DFT results

DFT-PBEsol gives CuAgGa4As2Te4 (C222) (remark: doubtful: it relaxed to a cell whose proportions differ from the given one's by over 8%) a bulk elastic modulus of 58 GPa.